First-principles data

GGA-PBEsol gives GaAlPSb [#25] an atomic volume of 24.3 A^3/atom.
revPBE gives BaCuOF [#129] an atomic volume of 16.3 A^3/atom.